Simulation summary

Q: What does r²SCAN give for VSe (P63/mmc, hexagonal) (-2% uniaxial strain parallel to [0001]) (remark: not the ground state)?
A: The DOS near E_F (about ±0.2 eV) is 0.140 states/eV per atom, the spin polarisation near the Fermi level is 19.26 %, the largest local spin magnetic moment μ_spin is 2.697 Bohr magnetons, the energy relative to the unstrained structure is 2.653 meV per atom and the longitudinal stress in uniaxial tension (+) or compression (−) is -2.115 GPa.

Q: What does HSE06 give for TbCo2B2 (I4/mmm, tetragonal) (remark: not the ground state)?
A: The DOS near E_F (about ±0.2 eV) is 0.211 states/eV per atom, the spin polarisation near the Fermi level is 11.93 % and the largest local spin magnetic moment μ_spin is 6.058 Bohr magnetons.

Q: What does WC give for rocksalt ZrN (Fm-3m, cubic) (shear strain of +4.5% between the [001] and [110] directions)?
A: The DOS near E_F (about ±0.2 eV) is 0.328 states/eV per atom and the Fermi-surface average of v_F is 9.984 10⁵ m/s.

Task: estimate the MS-B86bl result for Ni7Al (I4/mmm, tetragonal) (+0.75% (100) biaxial strain).
Answer: DOS near E_F (about ±0.2 eV) 0.945 states/eV per atom, spin polarisation near the Fermi level -54.66 % and largest local spin magnetic moment μ_spin 0.683 Bohr magnetons

Q: What does r²SCAN give for Mo3S5Se (Cm, monoclinic)?
A: The DOS near E_F (about ±0.2 eV) is 0.411 states/eV per atom.

Task: estimate the r2SCAN+SOC result for WSSe (C2/m, monoclinic).
Answer: DOS near E_F (about ±0.2 eV) 0.318 states/eV per atom

Q: What does HISS give for Mo2Si3C5 (R3m, rhombohedral) (+2% (0001) biaxial strain)?
A: The DOS near E_F (about ±0.2 eV) is 0.256 states/eV per atom, the energy relative to the unstrained structure is 13.88 meV per atom and the average of the two in-plane principal stresses (tension taken as positive) is 9.895 GPa.

Q: What does SCAN give for BaPdGe3 (I4mm) (at 0.5 GPa)?
A: The DOS near E_F (about ±0.2 eV) is 0.366 states/eV per atom.

Task: estimate the HISS+SOC result for TiPdCu (I4mm, tetragonal).
Answer: DOS near E_F (about ±0.2 eV) 0.318 states/eV per atom and Fermi-surface average of v_F 5.159 10⁵ m/s

Task: estimate the PBEsol result for Cu2PS4 (I-42m, tetragonal).
Answer: DOS near E_F (about ±0.2 eV) 0.859 states/eV per atom, modulus of rigidity (Hill average) 16.40 GPa, Young's modulus (Voigt–Reuss–Hill average) 44.06 GPa, C11 55.93 GPa, C12 33.40 GPa and C13 49.41 GPa

Task: estimate the r2SCAN+SOC result for TaWTi (Amm2).
Answer: DOS near E_F (about ±0.2 eV) 1.068 states/eV per atom

Task: estimate the r2SCAN+D3(BJ) result for Ca3MgCu2 (P4/mmm).
Answer: DOS near E_F (about ±0.2 eV) 0.779 states/eV per atom

Q: What does LDA give for ZrNi2Si2 (I4/mmm) (+2.4% biaxial strain in the (001) plane)?
A: The DOS near E_F (about ±0.2 eV) is 0.510 states/eV per atom, the energy relative to the unstrained structure is 11.15 meV per atom and the average of the two in-plane principal stresses (tension taken as positive) is 5.321 GPa.

Task: estimate the HSE06 result for ordered HgS0.75Se0.25 (I4/mmm, tetragonal).
Answer: DOS near E_F (about ±0.2 eV) 0.351 states/eV per atom

Task: estimate the vdW-DF-cx result for B2 CoAl (Pm-3m, cubic) (shear strain of +3.6% between the [110] and [001] directions).
Answer: DOS near E_F (about ±0.2 eV) 0.493 states/eV per atom, Fermi-surface average of v_F 3.043 10⁵ m/s, energy relative to the unstrained structure 6.885 meV per atom and tangential stress 5.415 GPa

Q: What does PBEsol give for CaGa3Al (I4mm, tetragonal) (in the unit cell of BaGa3Al)?
A: The DOS near E_F (about ±0.2 eV) is 0.304 states/eV per atom, the direction-averaged ω_p is 5.263 eV, the basal-plane Drude plasma energy ħω_p is 5.787 eV, the ω_p ∥ c is 4.015 eV, the orientationally averaged ρλ figure of merit is 16.05 10⁻¹⁶ Ω m² and the product of resistivity and electron mean free path in the ab plane is 13.74 10⁻¹⁶ Ω m².